DFT results

Cd2MnTe3 [P3m1] / r²SCAN / shear modulus μ 14 GPa / Young modulus 37 GPa
spinel zinc thiochromite [Fd-3m, no. 227] / r²SCAN / shear modulus μ 47 GPa / Young modulus 121 GPa
D019 Co3Pt / r²SCAN / shear modulus μ 97 GPa / Young modulus 255 GPa
SrZn2As2 [P-3m1] / r²SCAN / shear modulus μ 38 GPa / Young modulus 95 GPa
ordered CdTe0.8S0.2 [P3m1, no. 156] / r²SCAN+rVV10 / shear modulus μ 13 GPa / Young modulus 36 GPa
Sc5SbTe5 [C2/m, no. 12] / r²SCAN+rVV10 / shear modulus μ 38 GPa / Young modulus 94 GPa
Cs10Mo6N15 [R-3c, no. 167] / r²SCAN / shear modulus μ 23 GPa / Young modulus 58 GPa
pyrope garnet Mg3Al2Si3O12 / r²SCAN / shear modulus μ 94 GPa / Young modulus 239 GPa; vs measured: shear modulus 89.6 GPa (pyrope)
Zn2TaN3 [Cmc21, no. 36] / r²SCAN / shear modulus μ 60 GPa / Young modulus 161 GPa
AgZn2InTe4 [I-4, no. 82] / r²SCAN+rVV10 / shear modulus μ 19 GPa / Young modulus 50 GPa
Rb2Ag2SnTe4 [Ibam] / r²SCAN+rVV10 / shear modulus μ 8 GPa / Young modulus 20 GPa
SrHgSn [P63/mmc, no. 194] / r²SCAN+rVV10 / shear modulus μ 26 GPa / Young modulus 64 GPa
Bi4InTe7 [P-3m1] / r²SCAN+rVV10 / shear modulus μ 16 GPa / Young modulus 41 GPa
lithium vanadium fluorophosphate [P-1, no. 2] / r²SCAN+U / shear modulus μ 55 GPa / Young modulus 136 GPa
SiSeS [P21/c, no. 14] / r²SCAN+rVV10 / shear modulus μ 9 GPa / Young modulus 24 GPa
Er2ZnGe3 [Pnma, no. 62] / r²SCAN / shear modulus μ 53 GPa / Young modulus 132 GPa